DFT results

Crystal & Symmetry & measured & Method & Remark & Result \\
\hline
C14 W$_2$Co$_3$Si & - & - & r2SCAN & - & shear modulus of elasticity 175 GPa; tensile modulus 444 GPa \\
cubic MgCr$_2$S$_4$ & Fd$\bar{3}$m & - & r2SCAN & - & volume per atom 18.8 Å³ per atom \\
Li4P2S6 & P-31m & - & r2SCAN+rVV10 & - & volumetric mass density 2.26 g/cm^3; ΔE vs. competing phases -56 meV/atom; atomisation energy per atom 3.70 eV/atom \\
cubic Zr$_3$Hg & Pm$\bar{3}$n & - & r2SCAN & - & formation energy per atom -0.22 eV/atom \\
tetragonal CsSrMn$_2$Sb$_4$ & P4mm & - & r2SCAN & - & net magnetization 0.00 μ_B/atom \\
orthorhombic NiCoGeO$_4$ & Imma & - & r2SCAN+U & the magnetic order is undecided & site magnetic moment (max.) 2.49 Bohr magnetons; saturation magnetization 0.00 T; ferromagnetic stabilization energy relative to the lowest competing magnetic order -18.5 meV per magnetic atom \\
CsCuFeF6 & C2/c & - & r2SCAN+U & - & volume per atom 15.6 Å³ per atom \\
monoclinic NdO(OH) & - & - & HSE06 & 4f levels left out & calculated E$_{gap}$ 5.47 eV \\
cubic GdPd$_3$ & Pm$\bar{3}$m & - & r2SCAN & - & volumetric mass density 11.36 g/cm^3; ΔE vs. competing phases -159 meV/atom; atomisation energy per atom 4.93 eV/atom; density of states at the Fermi energy 0.26 per eV per atom \\
Ag4P2O7 & Cm & - & HSE06 & - & calculated minimum direct band gap 2.73 eV \\
orthorhombic K$_2$Pd$_3$S$_4$ & Fmmm & - & HSE06 & - & calculated E$_{gap}$ 2.01 eV \\
AgHgCl4 & P21/c & - & r2SCAN+rVV10 & the magnetic order is undecided & net magnetization 0.00 μ_B/atom \\
orthorhombic Ba$_2$TaO$_3$N & Cmc2$_1$ & - & r2SCAN & - & net magnetization 0.00 μ_B/atom \\
Y2NiRuO6 & P21/c & - & r2SCAN+U & - & site magnetic moment (max.) 1.64 Bohr magnetons; saturation magnetization 0.00 T; ferromagnetic stabilization energy relative to the lowest competing magnetic order -34 meV per magnetic atom \\
hexagonal TcN & P6$_3$/mmc & - & r2SCAN & - & net magnetization 0.00 μ_B/atom \\
Fe2OCl4 & C2/m & - & r2SCAN+rVV10 & - & net magnetization 0.00 μ_B/atom \\
UAuSi & P-6m2 & - & PBE & - & calculated E$_{gap}$ 0.00 eV \\
tetragonal WSBr$_4$ & I4 & WSBr4 (P21/c): density 5.06 g/cm³ (single crystal, X-ray density, X-ray diffraction) & r2SCAN+rVV10 & - & volumetric mass density 4.87 g/cm^3; ΔE vs. competing phases 26 meV/atom; atomisation energy per atom 3.45 eV/atom \\
monoclinic Cs$_3$LiBS$_4$ & C2/m & - & r2SCAN & - & calculated minimum direct band gap 2.28 eV \\
trigonal Na$_3$AgFe$_2$O$_6$ & P$\bar{3}$m1 & - & r2SCAN+U & the magnetic order is undecided & site magnetic moment (max.) 4.04 Bohr magnetons; saturation magnetization 0.18 T; ferromagnetic stabilization energy relative to the lowest competing magnetic order -1 meV per magnetic atom \\
tetragonal TiRu$_2$Os$_3$Al$_4$ & P4/mmm & - & r2SCAN & - & shear modulus of elasticity 126 GPa; tensile modulus 322 GPa \\
orthorhombic Cs$_2$NiO$_3$ & Immm & - & r2SCAN & - & volumetric mass density 4.93 g/cm^3; ΔE vs. competing phases 176 meV/atom; atomisation energy per atom 3.52 eV/atom; density of states at the Fermi energy 0.38 per eV per atom \\
orthorhombic PCl$_5$ & Cmm2 & - & r2SCAN+D4 & - & net magnetization 0.00 μ_B/atom \\
monoclinic Eu$_2$InTaO$_6$ & P2$_1$/c & - & r2SCAN & - & volume per atom 13.3 Å³ per atom \\